Simulation summary

| Crystal | Space group | Method | Shear modulus [GPa] | Young's modulus [GPa] |
|---|---|---|---|---|
| ScBa3Sb3 | No. 14 | r²SCAN+rVV10 | 15 | 38 |